TeSeO4 (Ima2) by hybrid DFT (HSE06) -> net moment 0.00 μB/atom
Ca<sub>2</sub>GaPN<sub>4</sub> (#31) by DFT (r2SCAN) -> volume 13.1 Å³/atom